Computed values

DFT-r2SCAN gives delafossite CuNbN₂ a magnetization M of 0.00 Bohr magnetons per atom.
DFT-r2SCAN gives AgAlGeSe₄ [I4̄, No. 82] a magnetization M of 0.00 Bohr magnetons per atom.
DFT-r2SCAN gives Ta2VB2 [P4/mbm] a magnetization M of 0.00 Bohr magnetons per atom.
r2SCAN+U predicts that Cu₃₂Cd₁₅CrO₆₄ [C2, No. 5] (remark: the magnetic order is undecided) has a magnetization M of 0.03 Bohr magnetons per atom.
DFT-r2SCAN gives BaSrCuSi [Amm2, No. 38] a magnetization M of 0.00 Bohr magnetons per atom.
DFT-r2SCAN gives W2Si [I4/mcm] a magnetization M of 0.00 Bohr magnetons per atom.
DFT-r2SCAN predicts that Zr₂N₂Te [P6₃/mmc, No. 194] has a magnetization M of 0.00 Bohr magnetons per atom.
DFT-r2SCAN predicts that SrCaYRuO6 [Pc] has a magnetization M of 0.00 Bohr magnetons per atom.
DFT-r2SCAN predicts that Sc4Te2Se3 [C2/m] has a magnetization M of 0.00 Bohr magnetons per atom.
r2SCAN+rVV10 predicts that HoInTe2 [R-3m] (remark: 4f moments left out) has a magnetization M of 0.00 Bohr magnetons per atom.
r2SCAN+rVV10 predicts that Sc₄Sb₃S [R3̄m, No. 166] has a magnetization M of 0.00 Bohr magnetons per atom.
r2SCANh gives Ca₂₃MgSn₄O₃₂ [Cmmm, No. 65] a magnetization M of 0.00 Bohr magnetons per atom.
r2SCAN+rVV10 gives TlInS [P31m, No. 157] a magnetization M of 0.00 Bohr magnetons per atom.
DFT-r2SCAN predicts that MgHf23N12 [Pmm2] has a magnetization M of 0.00 Bohr magnetons per atom.
DFT-r2SCAN gives Sr₄Fe₃O₁₀ [I4/mmm, No. 139] (remark: the magnetic order is undecided) a magnetization M of 0.69 Bohr magnetons per atom.
r2SCAN+U gives K2Ni3F8 [C2/m] (remark: the magnetic order is undecided) a magnetization M of 0.46 Bohr magnetons per atom.
DFT-r2SCAN predicts that Lu₃Ir₃Ga₈ [Immm, No. 71] has a magnetization M of 0.00 Bohr magnetons per atom.
DFT-HSE06 predicts that Cu₃Ni₄HfV₁₆O₄₈ [C2, No. 5] (remark: the magnetic order is undecided) has a magnetization M of 0.12 Bohr magnetons per atom.
DFT-PBEsol gives Sc₅ZrN₄ [Cm, No. 8] a magnetization M of 0.00 Bohr magnetons per atom.
DFT-r2SCAN predicts that Sc₈Ni₂Ru [C2/m, No. 12] has a magnetization M of 0.00 Bohr magnetons per atom.
DFT-r2SCAN predicts that Cs₂Ag₃Bi₂ [R3̄m, No. 166] (remark: the magnetic order is undecided) has a magnetization M of 0.14 Bohr magnetons per atom.
r2SCAN+rVV10 gives CsThSe2 [P63/mmc] a magnetization M of 0.00 Bohr magnetons per atom.
vdW-DF3-opt2 gives ZrS₃ [P2₁/m, No. 11] a magnetization M of 0.00 Bohr magnetons per atom.
DFT-r2SCAN gives FeGe₅₃ [F4̄3m, No. 216] a magnetization M of 0.00 Bohr magnetons per atom.
DFT-r2SCAN gives Ba7SrGa32O56 [C2] a magnetization M of 0.00 Bohr magnetons per atom.
DFT-HSE06 predicts that Zr₈Mo₄O₁₆(AsO₄)(PO₄)₇ [P1, No. 1] has a magnetization M of 0.00 Bohr magnetons per atom.
DFT-r2SCAN gives YAuTe2 [Cm] a magnetization M of 0.00 Bohr magnetons per atom.
DFT-r2SCAN gives Mn₆Ni₁₆Si₇ [Fm3̄m, No. 225] a magnetization M of 0.00 Bohr magnetons per atom.
r2SCAN+rVV10 predicts that Zr₅N₆ [C2/m, No. 12] has a magnetization M of 0.00 Bohr magnetons per atom.
DFT-r2SCAN predicts that LiCu₇Ga₈O₁₆ [P1, No. 1] has a magnetization M of 0.00 Bohr magnetons per atom.
r2SCAN+rVV10 predicts that Ta3SeI7 [P63mc] has a magnetization M of 0.00 Bohr magnetons per atom.
r2SCAN+rVV10 gives BaCuAgBiSb [P4/nmm, No. 129] a magnetization M of 0.00 Bohr magnetons per atom.